First-principles data

r2SCAN predicts that a C dangling bond (backed by three C, a C on a Si site of the top layer) with added Cl near the interface of SiO2 on the polar faces of 4H-SiC (model 4) (4H-SiC(0001) Si-face/SiO₂, interface no. 1, 1.1 Å on the semiconductor side) (remark: one site in one model; shallow levels aren't counted; a lower structure may be missing) has a stable charge across the gap of 4H-SiC of 0.00 e.